With DFT (r2SCAN), we obtain for CrFeRh$_{6}$ in P4/mmm a colour parameter L* of 89, a CIE a* of 1, a b* (CIELAB color) of 1 and a CIE 1976 a,b chroma of 1.
With DFT (r2SCAN), we obtain for Zr$_{6}$FeCo$_{5}$ in Cmmm an enthalpy of formation of -0.28 eV per atom.
Calculations on La4As2SeS in Imma with r²SCAN+rVV10 yield a C$_{11}$ of 130 GPa, a C$_{12}$ of 73.4 GPa, a C$_{13}$ of 23.1 GPa, a C$_{22}$ of 130 GPa, a C$_{23}$ of 23.6 GPa and a C$_{33}$ of 183 GPa.
With DFT (r2SCAN), we obtain for Pd$_{9}$ZnBi$_{2}$ in P4/mmm a DOS at E$_{F}$ of 0.29 per eV per atom.
Calculations on SOCl2 in P21/c with r²SCAN+rVV10 yield a pressure derivative of the band gap of -55.7 meV/GPa, a calculated bandgap volume deformation potential α$_{V}$ of 0.53 eV, a calculated a$_{V}$ (lowest direct gap) of 0.58 eV and a B of 9.5 GPa.
Calculations on CaCoRuGe2 in I-4m2 with DFT (r2SCAN) yield a bulk modulus K of 104 GPa.
With r²SCAN+rVV10, we obtain for Au$_{3}$Bi$_{5}$Sb in P31m a ħω_p (intraband, unscreened) of 6.89 eV, a lowest principal unscreened plasma frequency of 6.20 eV, a lowest plasmon frequency of 10.81 eV, a plasmonic quality factor −ε$_{1}$/ε$_{2}$ at 633 nm of 1.2, an absorptance averaged over the solar spectrum in the opaque limit of 17 % and a light transmittance τ$_{v}$ of a 10 nm layer of 16 %.
Calculations on La2NiPdSi4 in Amm2 with DFT (r2SCAN) yield an occupation n_4d per Pd atom of 9.2, a centroid of the occupied Pd 4d PDOS (E$_{F}$ = 0) of -4.26 eV, an occupation n_3p per Si atom of 2.9 and a centroid of the occupied Si 3p PDOS (E$_{F}$ = 0) of -3.26 eV.
With DFT (r2SCAN), we obtain for SrIrGe2Si in I4mm an occupation n_5d per Ir atom of 8.2, a centroid of the occupied Ir 5d PDOS (E$_{F}$ = 0) of -3.11 eV, an occupation n_4s per Ge atom of 1.5, a centroid of the occupied Ge 4s PDOS (E$_{F}$ = 0) of -8.44 eV, an occupation n_4p per Ge atom of 2.8 and a centroid of the occupied Ge 4p PDOS (E$_{F}$ = 0) of -3.44 eV.
Calculations on Ir5CuZn6 in Cmmm with DFT (r2SCAN) yield an interband part of Im ε(ω) at a photon energy of 0.5 eV of 85, an interband part of Im ε(ω) at a photon energy of 0.75 eV of 41, an interband part of Im ε(ω) at a photon energy of 1 eV of 24, an interband part of Im ε(ω) at a photon energy of 1.25 eV of 19, an interband part of Im ε(ω) at a photon energy of 1.5 eV of 17 and an interband part of Im ε(ω) at a photon energy of 2 eV of 16.
Calculations on CsMnScCl6 in P312 with r²SCAN+U+rVV10 yield a μ$_{0M}$ of 0.20 T.
Calculations on Ti4RhCu in P4/mmm with DFT (r2SCAN) yield a DOS at E$_{F}$ of 0.47 per eV per atom.
Calculations on the 119Sn Mössbauer spectrum of Sn$_{3}$GeO$_{5}$ in P2$_{1}$ with DFT (r2SCAN) yield an average isomer shift relative to CaSnO$_{3}$ or SnO$_{2}$ of 3.09 mm/s.
Calculations on Ca$_{3}$Pd$_{2}$Cu$_{7}$ in R$\bar{3}$m with DFT (r2SCAN) yield an interband part of Im ε(ω) at a photon energy of 0.5 eV of 82, an interband part of Im ε(ω) at a photon energy of 0.75 eV of 41, an interband part of Im ε(ω) at a photon energy of 1 eV of 31, an interband part of Im ε(ω) at a photon energy of 1.25 eV of 19, an interband part of Im ε(ω) at a photon energy of 1.5 eV of 15 and an interband part of Im ε(ω) at a photon energy of 2 eV of 11.
Calculations on AgSbTeSe in Cm with r²SCAN+rVV10 yield a reflectivity at 450 nm of 48 %, a reflectivity at 550 nm of 55 %, a reflectivity at 633 nm of 60 % and a reflectivity at 650 nm of 61 %.
Calculations on ZrTi$_{5}$ in P$\bar{6}$2m with DFT (r2SCAN) yield a reflectivity at 450 nm of 59 %, a reflectivity at 550 nm of 60 %, a reflectivity at 633 nm of 61 % and a reflectivity at 650 nm of 61 %.